DFT results

Calculations on HfO8Sr6 in Fm-3m, #225 with DD-RSH-CAM with spin-orbit coupling yield a calculated excess of the least direct gap over the band gap by DD-RSH-CAM of 0.00 eV.

Calculations on the (210) surface of B20 RhSi in P213 with r2SCAN yield a work function of 4.91 eV.

With r2SCAN+rVV10, we obtain for P4SiSr4 in P-43n, #218 a lattice thermal conductivity along a at 300 K by the Boltzmann equation in r2SCAN of 4.19 W/(m K), a lattice thermal conductivity along b at 300 K by the Boltzmann equation in r2SCAN of 4.19 W/(m K), a lattice thermal conductivity along c at 300 K by the Boltzmann equation in r2SCAN of 4.19 W/(m K), a free path beyond which half of the heat is carried at 300 K by the Boltzmann equation in r2SCAN of 165.5 nm, a mean lattice thermal conductivity with one isotope of each element at 300 K by the Boltzmann equation in r2SCAN of 4.19 W/(m K) and a share of the heat-carrying phonons' scattering that is by four-phonon collisions at 300 K by the Boltzmann equation in r2SCAN of 3.2 %.

Calculations on Cu2BeSiTe4 in I-4 with r2SCAN yield a density of 5.59 g/cm³, an energy above competing phases of 8 meV/atom and a cohesive energy of 3.37 eV/atom.

With r2SCAN, we obtain for Hf2InNb in Cmcm, #63 a volume of 20.6 Å³ per atom.

Calculations on BaSn2 in P63/mmc with r2SCAN yield a density of 6.50 g/cm³, an energy above competing phases of 128 meV/atom, a cohesive energy of 3.42 eV/atom and a states at Fermi level of 0.39 per eV per atom.

Calculations on Zn3MoN4 in Pmn21 (temperature: 300, grain: 20, mass of: Zn, mass: 24.3) with Boltzmann equation in r2SCAN, with Zn's mass set to 24.3 yield a mean lattice thermal conductivity in grains of 20 nm at 300 K by the Boltzmann equation in r2SCAN, with one element's mass changed of 6.25 W/(m K).

Calculations on the (211) surface of Zn2SnS4 in I-4 with r2SCAN yield a surface energy of 0.60 J/m².

With r2SCAN+U, we obtain for GeV2O6 in P42/mnm a bulk modulus of 262 GPa.

With r2SCAN, we obtain for Al4GdNd3O12 in Pm, #6 a free path beyond which half of the heat is carried at 300 K by the Boltzmann equation in r2SCAN of 20.8 nm and a share of the heat-carrying phonons' scattering that is by four-phonon collisions at 300 K by the Boltzmann equation in r2SCAN of 7.6 %.

Calculations on Se3Y4Zn in I4/mmm, #139 with r2SCAN, for the best-conducting or the mean polarisation (remark: above a zero of ε1 at 0.73 eV that is too damped to count) yield an energy of the lowest plasmon for the best-conducting or the mean polarisation of 12.07 eV.

With PBEsol, with the gap widened to HSE06's, we obtain for chalcopyrite As2BeGe an electronic permittivity with the gap widened to HSE06's of 11.0 and a static permittivity with the gap widened to HSE06's of 12.1.

With r2SCAN+rVV10, we obtain for N2OTi2 (1-31) in P1, #1 a surface energy of 1.47 J/m².

Calculations on C2Nb2Zr (01-18) in R-3m, #166 with r2SCAN yield a surface energy of 2.34 J/m².

Calculations on wurtzite MgS in P63mc with PBEsol yield a net moment of 0.00 μB per atom.

Calculations on GeK2P2 in Ibam, #72 with phonons at Γ and the response to a field (r2SCAN+rVV10) yield a static permittivity, as AMSET was given it of 9.7 and a polar phonon's effective energy of 25 meV.